Simulation summary

compound & space group & system & method & remark & result \\
\hline
gaseous Ni(PMe3) & - & name: (trimethylphosphine)nickel & ωB97M-V without VV10//ωB97X-D3(BJ) & not checked against measurements; a ground state's spin is unsure & α$_{iso}$ (static, electronic) 16.6 Å^3 \\
tetragonal CuAl$_{2}$ & I4/mcm & freestanding 0.99 nm thick membrane with (110) surface orientation, made, 9 atomic planes, both surfaces truncated at the Al plane 1.35 Å above the next Al plane, ordered array of 4.9 F adatoms per nm² on the upper surface & r²SCAN & not checked against measurements & fluorine adsorption energy ΔE$_{ads}$ per adatom (referenced to ½ F$_{2}$, negative if favorable, without zero-point correction) -4.85 eV \\
isolated neutral K–K diatomic system & - & lowest state found, E(AB) − E(A) − E(B) & scalar-relativistic LDA & not checked against measurements & V(r = 1.8 Å) 6.393 eV; V(r = 2 Å) 3.165 eV; V(r = 2.2 Å) 1.549 eV; V(r = 2.4 Å) 0.702 eV; V(r = 2.6 Å) 0.207 eV; V(r = 2.8 Å) -0.119 eV \\
cubic TiN & Fm-3m & step running along the [011] direction on the (100) facet, (9 -1 1) vicinal model, 13.4 Å terrace width, non-reconstructed one-layer step, energetically preferred edge termination in PBEsol halfway between the chemical potential limits, 3-coordinate N as its lowest-coordinated atom, nitrogen surplus of 0.5 atoms per edge repeat referenced to crystal and terraces & LDA on rescaled PBEsol geometries & such dipoles came out smaller than the few measured ones & step dipole per period along the edge (positive values lower the work function) -0.592 D \\
*CH$_{3}$NHCH$_{2}$ → *CH$_{3}$NHCH + *H on the Al/Co-terminated CoAl(110) facet & - & - & harmonic transition-state theory on RPBE//rev-vdW-DF2 & - & 200 °C forward rate constant, log10(k/s⁻¹) 11.3; 300 °C forward rate constant, log10(k/s⁻¹) 11.6; 400 °C forward rate constant, log10(k/s⁻¹) 11.9; log10 of the site-normalized backward rate constant in s⁻¹ at unit coverages, 300 °C 8.0 \\
bare Ru(0001) surface & - & full inhibitor layer of (dimethylamino)dimethyl(3,3,3-trifluoropropyl)silane (bound by SiMe2(C2H4CF3)(NMe2) → SiC7H15NF3* + ½ H2), 1.57 nm² periodic slab, molecular surface concentration 1.9 nm⁻² & RPBE//r²SCAN+rVV10 & r2SCAN+rVV10 missed its lab check on layers' densities and losses & mean reaction energy per molecule 1.31 eV; re-adsorption reaction energy of the least strongly bound molecule 1.77 eV \\
gas-phase reaction SnMe3(OCH2CF3) → SnMe3 + OCH2CF3 & - & - & ωB97M-V//PBE0-D3(BJ) & not checked against measurements & bond dissociation enthalpy at 298 K 364.6 kJ/mol; Gibbs energy change on reaction at 298 K and 1 bar 310 kJ/mol; Gibbs energy change on reaction at 500 K and 1 bar 270 kJ/mol; Gibbs energy change on reaction at 700 K and 1 bar 230 kJ/mol \\
baddeleyite (ZrO$_{2}$) & - & Ti substitutional on Zr (Ti$_{\mathrm{Zr}}$), charge +2, spin 1, about C1 symmetry, nucleus: Ti with 7 O at 1.89 to 2.17 Å, part of the defect, 2.11 Å from the atom with the most spin & DD-PBE0 on HSE06 geometries & transition-metal guests' couplings missed their lab check; a lower, rearranged state exists; much of the isotropic part may be the PAW potential's error; the orbital term is left out, and may be large & ⁴⁷Ti isotropic hyperfine coupling constant 3.14 MHz \\